DFT results

Compound & Space group & Method & Result \\
\hline
YMn4Th3N8 & P4/mmm & DFT-r2SCAN & ΔE$_{f}$ -1.38 eV per atom \\
CsAsF$_{6}$ & R$\bar{3}$ & an optimally tuned hybrid (PBE-based) & tuned amount of Fock exchange in the short range 42.3 %; position variance ⟨r²⟩ − ⟨r⟩² of the tuning Wannier function 0.80 Å² \\
Heusler Ni$_{2}$NbAl & - & DFT-r2SCAN & G-modulus 61 GPa; elastic modulus 165 GPa \\
Tl$_{2}$CaF$_{4}$ & Pbam & DFT-r2SCAN & atomic volume 19.1 Å3/atom \\
ThAs$_{2}$O$_{7}$ & Cmcm & DFT-PBE & net spin moment 0.00 μB/atom \\
Ba$_{3}$Cr$_{4}$Mn$_{2}$As$_{6}$ & I4/mmm & DFT-PBE & ρ$_{calc}$ 5.95 g/cm3; formation energy ΔE$_{cp}$ relative to the most competing phases 8 meV atom⁻¹; E$_{coh}$ 3.75 eV per atom; total DOS at the Fermi energy 0.52 per eV per atom \\
Rb$_{4}$EuSi$_{2}$Te$_{6}$ & R3 & DFT-PBE & net spin moment 0.54 μB/atom \\
Rb$_{2}$AgAsSe$_{4}$ & I$\bar{4}$2m & DFT-HSE06 & computed E$_{g}$^dir 1.72 eV \\
CoFe5O8 & P2/c & r2SCAN+U & ΔE$_{f}$ -1.63 eV per atom \\
AgHgSI & P2$_{1}$2$_{1}$2$_{1}$ & r2SCAN+rVV10 & E$_{coh}$ 2.36 eV per atom \\
MnScAlO4 & R3m & r2SCAN+U+rVV10 & net spin moment 0.00 μB/atom \\
UOs & Pmma & DFT-r2SCAN & computed band gap 0.00 eV \\